Simulation summary

r2SCAN on r2SCAN+rVV10 geometries run on free-standing α-Ga2O3(10-10) slab (corundum, R-3c) with 10 cation layers, H2O adsorbed on both surfaces at 7 per 67 Å² each, indexed to lattice parameters 5.0, 5.0 and 13.4 Å (remark: not checked against measurements) finished: energy relative to the bulk β (C2/m) phase and free H2O at 0 K = -72.9 meV per cation, E(parent) − E(β, C2/m) = 28.6 meV per cation